First-principles data

gas-phase dissociation SeCl(NEt2) → Se(NEt2) + Cl by B2GP-PLYP-D3(BJ)//ωB97X-D3(BJ) (remark: not checked against measurements) => bond dissociation energy at 0 K 2.46 eV